Calculated properties

PBEsol gives orthorhombic PtPd₃Ni₂Si₃ (Amm2) a D(E) averaged from about 0.2 eV below to about 0.2 eV above EF of 0.214 states/eV per atom.